Compound, Space group, Method, Remark, Result
Zr2CoNi, P21/m, PET-OMat-S (machine-learned potential), -, shear modulus (Hill average) 32.05 GPa; Young's modulus (Hill average) 89.35 GPa; Poisson's ratio (Hill average) 0.394; longitudinal speed of sound in a polycrystal 4.917 km/s; transverse speed of sound in a polycrystal 2.058 km/s; elastic Debye temperature 272.5 K
Sc2Co2Zn, Immm, PET-OMat-S (machine-learned potential), -, shear modulus (Hill average) 37.60 GPa; Young's modulus (Hill average) 101.4 GPa; Poisson's ratio (Hill average) 0.348; longitudinal speed of sound in a polycrystal 5.295 km/s; transverse speed of sound in a polycrystal 2.556 km/s; elastic Debye temperature 341.1 K
La2PtN2, I4/mmm, MACE-MPA-0 (machine-learned potential), -, shear modulus (Hill average) 44.05 GPa; Young's modulus (Hill average) 114.2 GPa; elastic constant C11 161.3 GPa; elastic constant C12 51.32 GPa; elastic constant C13 58.81 GPa; elastic constant C33 183.0 GPa
WPt5, Cmmm, PET-OMat-S (machine-learned potential), -, shear modulus (Hill average) 83.43 GPa; Young's modulus (Hill average) 225.2 GPa; Poisson's ratio (Hill average) 0.350; longitudinal speed of sound in a polycrystal 4.196 km/s; transverse speed of sound in a polycrystal 2.016 km/s; elastic Debye temperature 269.9 K
CoPt2Ni3, Cm, MACE-MPA-0 (machine-learned potential), -, shear modulus (Hill average) 91.77 GPa; Young's modulus (Hill average) 241.3 GPa; Poisson's ratio (Hill average) 0.314; longitudinal speed of sound in a polycrystal 5.010 km/s; transverse speed of sound in a polycrystal 2.607 km/s; elastic Debye temperature 371.2 K
Mg5Pd4Ni, P4/mmm, MACE-MPA-0 (machine-learned potential), doubtful: it relaxed to a cell whose proportions differ from the given one's by over 8%, shear modulus (Hill average) 35.28 GPa; Young's modulus (Hill average) 93.27 GPa; elastic constant C11 110.3 GPa; elastic constant C12 75.80 GPa; elastic constant C13 76.04 GPa; elastic constant C33 108.7 GPa
InSnBi, F-43m, PET-OMat-S (machine-learned potential), -, shear modulus (Hill average) 9.54 GPa; Young's modulus (Hill average) 26.55 GPa; elastic constant C11 55.28 GPa; elastic constant C12 33.57 GPa; elastic constant C44 8.75 GPa; Poisson's ratio (Hill average) 0.392
PbSbO2I, P21/m, r²SCAN, -, shear modulus (Hill average) 12.27 GPa; Young's modulus (Hill average) 31.79 GPa; Poisson's ratio (Hill average) 0.295; longitudinal speed of sound in a polycrystal 2.538 km/s; transverse speed of sound in a polycrystal 1.369 km/s
LiPoO2Br, P21/m, GGA-PBEsol, -, shear modulus (Hill average) 18.81 GPa; Young's modulus (Hill average) 48.56 GPa; Poisson's ratio (Hill average) 0.291; longitudinal speed of sound in a polycrystal 3.293 km/s; transverse speed of sound in a polycrystal 1.789 km/s
Y2Pd12BiSb, I4/mmm, PET-OMAD-S (machine-learned potential), -, shear modulus (Hill average) 57.25 GPa; Young's modulus (Hill average) 152.0 GPa; highest zone-centre vibration of the computed cell 193.7 cm⁻¹; energy of mixing from YPd6Sb and YPd6Bi in the P4/mmm structure 0.331 meV/atom; Poisson's ratio (Hill average) 0.328; longitudinal speed of sound in a polycrystal 4.453 km/s
GeSi8C, R3m, PET-MAD-S 1.6 (machine-learned potential), -, shear modulus (Hill average) 59.13 GPa; Young's modulus (Hill average) 147.4 GPa; elastic constant C11 169.4 GPa; elastic constant C12 58.48 GPa; elastic constant C13 49.12 GPa; elastic constant C33 222.3 GPa
Cd2Zn2S3Se, Cm, Stillinger-Weber (force field), -, shear modulus (Hill average) 36.24 GPa; Young's modulus (Hill average) 92.56 GPa; highest zone-centre vibration of the computed cell 434.6 cm⁻¹; Poisson's ratio (Hill average) 0.277; longitudinal speed of sound in a polycrystal 4.957 km/s; transverse speed of sound in a polycrystal 2.753 km/s
Mn5ZnGa2, I4/mmm, MACE-MPA-0 (machine-learned potential), -, shear modulus (Hill average) 56.97 GPa; Young's modulus (Hill average) 146.9 GPa; elastic constant C11 170.2 GPa; elastic constant C12 74.84 GPa; elastic constant C13 105.2 GPa; elastic constant C33 135.0 GPa
Mg2HgZnSe4, I-42m, PET-OMat-S (machine-learned potential), -, shear modulus (Hill average) 17.81 GPa; Young's modulus (Hill average) 47.41 GPa; elastic constant C11 61.91 GPa; elastic constant C12 39.86 GPa; elastic constant C13 39.38 GPa; elastic constant C33 59.57 GPa
LaScRu2O6, R3, MACE-MPA-0 (machine-learned potential), -, shear modulus (Hill average) 44.70 GPa; Young's modulus (Hill average) 121.9 GPa; elastic constant C11 202.5 GPa; elastic constant C12 123.0 GPa; elastic constant C13 120.6 GPa; elastic constant C33 204.7 GPa
CsRbMgMnF6, Pmmm, GGA-PBEsol, -, shear modulus (Hill average) 36.55 GPa; Young's modulus (Hill average) 93.58 GPa; highest zone-centre vibration of the computed cell 414.8 cm⁻¹; largest spin moment on one atom 4.558 μB; energy of mixing from Rb2MgMnF6 and Cs2MgMnF6 in the P4/mmm structure 1.246 meV/atom; Poisson's ratio (Hill average) 0.280
Fe8Co6MnNi, Fmmm, MEAM (force field), -, shear modulus (Hill average) 75.95 GPa; Young's modulus (Hill average) 202.6 GPa; highest zone-centre vibration of the computed cell 302.5 cm⁻¹; energy of mixing from Fe4Co3Ni and Fe4Co3Mn in the Pmmm structure -7.389 meV/atom; Poisson's ratio (Hill average) 0.334; longitudinal speed of sound in a polycrystal 6.119 km/s
Co3Cu, P4/mmm, PET-OMat-S (machine-learned potential), -, shear modulus (Hill average) 80.14 GPa; Young's modulus (Hill average) 207.8 GPa; elastic constant C11 308.6 GPa; elastic constant C12 72.80 GPa; elastic constant C13 138.9 GPa; elastic constant C33 218.6 GPa
Pt2GeBi, Pbcm, PET-MAD-S 1.6 (machine-learned potential), -, shear modulus (Hill average) 28.69 GPa; Young's modulus (Hill average) 79.69 GPa; Poisson's ratio (Hill average) 0.389; longitudinal speed of sound in a polycrystal 3.364 km/s; transverse speed of sound in a polycrystal 1.436 km/s; elastic Debye temperature 177.9 K
Y2ScHf3Ir6, Immm, MACE-MPA-0 (machine-learned potential), doubtful: it relaxed to a cell whose proportions differ from the given one's by over 8%, shear modulus (Hill average) 23.20 GPa; Young's modulus (Hill average) 66.46 GPa; highest zone-centre vibration of the computed cell 262.2 cm⁻¹; energy of mixing from ScHfIr2 and YHfIr2 in the I4/mmm structure 2.541 meV/atom; Poisson's ratio (Hill average) 0.432; longitudinal speed of sound in a polycrystal 3.686 km/s
Y3In3SeS5, Cm, PET-OMat-S (machine-learned potential), "doubtful: the cells may differ in a second way, such as a distortion that only some of them made, so their differences needn't come from the stated change", shear modulus (Hill average) 13.33 GPa; Young's modulus (Hill average) 32.32 GPa; energy of mixing from YInSe2 and YInS2 in the R3m structure -1.189 meV/atom
Sc8FeRu3Pd4, I4/mmm, SevenNet-0 (machine-learned potential), -, shear modulus (Hill average) 16.87 GPa; Young's modulus (Hill average) 48.59 GPa; highest zone-centre vibration of the computed cell 257.1 cm⁻¹; energy of mixing from Sc2RuPd and Sc2FePd in the P4/mmm structure -1.193 meV/atom; Poisson's ratio (Hill average) 0.440; longitudinal speed of sound in a polycrystal 4.761 km/s
ordered Hf0.5Zr2.5C2, C2/m, GGA-PBEsol, -, shear modulus (Hill average) 104.4 GPa; Young's modulus (Hill average) 259.5 GPa; Poisson's ratio (Hill average) 0.243; longitudinal speed of sound in a polycrystal 6.402 km/s; transverse speed of sound in a polycrystal 3.731 km/s; elastic Debye temperature 498.3 K
TaMo2, P4/mmm, EAM (force field), -, shear modulus (Hill average) 99.70 GPa; Young's modulus (Hill average) 262.0 GPa; elastic constant C11 356.6 GPa; elastic constant C12 171.9 GPa; elastic constant C13 172.2 GPa; elastic constant C33 364.9 GPa